Computed values

DFT-r2SCAN predicts that BeMoWB (space group Amm2) has a field gradient Vzz (W) of -12.1 ×10²¹ V/m², a field gradient's asymmetry (W) of 0.58, a field gradient Vzz (Mo) of 2.03 ×10²¹ V/m², a field gradient's asymmetry (Mo) of 0.53, a quadrupole coupling size (Mo) of 1.08 MHz and a highest NQR line (Mo) of 0.309 MHz.
r²SCAN+rVV10 predicts that USm2K2Se6 (space group C2/m) has a field gradient Vzz (K) of -1.14 ×10²¹ V/m², a field gradient's asymmetry (K) of 0.08, a quadrupole coupling size (K) of 1.67 MHz and a highest NQR line (K) of 0.835 MHz.
DFT-r2SCAN predicts that SrPdO3 (space group P63mc) has a field gradient Vzz (Sr) of 2.52 ×10²¹ V/m², a field gradient's asymmetry (Sr) of 0.00, a quadrupole coupling size (Sr) of 18.6 MHz, a highest NQR line (Sr) of 3.10 MHz, a field gradient Vzz (O) of -12.8 ×10²¹ V/m² and a field gradient's asymmetry (O) of 0.21.
DFT-r2SCAN gives Sc2NiPtGa4 (space group Amm2) a field gradient Vzz (Ni) of 2.59 ×10²¹ V/m², a field gradient's asymmetry (Ni) of 0.42, a quadrupole coupling size (Ni) of 10.1 MHz and a highest NQR line (Ni) of 5.21 MHz.
DFT-r2SCAN predicts that IrNi3Y2P4 (space group P-4m2) has a field gradient Vzz (Y) of 1.36 ×10²¹ V/m² and a field gradient's asymmetry (Y) of 0.81.
DFT-r2SCAN predicts that VBiSe2 (space group C2) has a field gradient Vzz (V) of 3.18 ×10²¹ V/m², a field gradient's asymmetry (V) of 0.69, a quadrupole coupling size (V) of 4.00 MHz and a highest NQR line (V) of 0.814 MHz.
DFT-r2SCAN gives V2YGe2 (space group I4/mmm) a field gradient Vzz (Ge) of 8.00 ×10²¹ V/m², a field gradient's asymmetry (Ge) of 0.00, a quadrupole coupling size (Ge) of 37.9 MHz and a highest NQR line (Ge) of 6.32 MHz.
r²SCAN+rVV10 gives AgPb5Br12 (space group C2/m) a field gradient Vzz (Ag) of -6.64 ×10²¹ V/m² and a field gradient's asymmetry (Ag) of 0.06.
r²SCAN+rVV10 gives TlRbGeSe3 (space group C2/m) a field gradient Vzz (Ge) of 5.86 ×10²¹ V/m², a field gradient's asymmetry (Ge) of 0.96, a quadrupole coupling size (Ge) of 27.8 MHz and a highest NQR line (Ge) of 4.27 MHz.
DFT-r2SCAN gives Ti6CBi (space group R-3m) a field gradient Vzz (Ti) of -5.39 ×10²¹ V/m², a field gradient's asymmetry (Ti) of 0.90, a quadrupole coupling size (Ti) of 32.2 MHz, a highest NQR line (Ti) of 6.30 MHz, a field gradient Vzz (C) of 0.96 ×10²¹ V/m² and a field gradient's asymmetry (C) of 0.00.
DFT-r2SCAN predicts that Cu6ZnIn (space group P-6m2) has a field gradient Vzz (Zn) of -0.55 ×10²¹ V/m², a field gradient's asymmetry (Zn) of 0.00, a quadrupole coupling size (Zn) of 1.62 MHz, a highest NQR line (Zn) of 0.487 MHz, a field gradient Vzz (In) of 1.16 ×10²¹ V/m² and a field gradient's asymmetry (In) of 0.00.
DFT-r2SCAN predicts that Ir3NiLa6 (space group P21/m) has a field gradient Vzz (Ni) of -3.75 ×10²¹ V/m², a field gradient's asymmetry (Ni) of 0.28, a quadrupole coupling size (Ni) of 14.7 MHz and a highest NQR line (Ni) of 7.44 MHz.
r²SCAN+rVV10 gives Sr3PoSe2 (space group P-3m1) a field gradient Vzz (Po) of 14.3 ×10²¹ V/m², a field gradient's asymmetry (Po) of 0.00, a field gradient Vzz (Se) of -1.74 ×10²¹ V/m² and a field gradient's asymmetry (Se) of 0.00.
DFT-r2SCAN gives AlZnMg2 (space group Pmmm) a field gradient Vzz (Mg) of -0.06 ×10²¹ V/m², a field gradient's asymmetry (Mg) of 0.38, a quadrupole coupling size (Mg) of 0.288 MHz, a highest NQR line (Mg) of 0.084 MHz, a field gradient Vzz (Zn) of 0.77 ×10²¹ V/m² and a field gradient's asymmetry (Zn) of 0.36.
DFT-r2SCAN predicts that TiGaSr2S5 (space group Cmc21) has a field gradient Vzz (Ga) of -4.64 ×10²¹ V/m², a field gradient's asymmetry (Ga) of 0.72, a quadrupole coupling size (Ga) of 19.2 MHz, a highest NQR line (Ga) of 10.4 MHz, a field gradient Vzz (Ti) of 6.34 ×10²¹ V/m² and a field gradient's asymmetry (Ti) of 0.17.
r²SCAN+rVV10 predicts that Pd2Ba3Sb4 (space group C2/m) has a field gradient Vzz (Pd) of 4.38 ×10²¹ V/m², a field gradient's asymmetry (Pd) of 1, a quadrupole coupling size (Pd) of 69.9 MHz and a highest NQR line (Pd) of 18.5 MHz.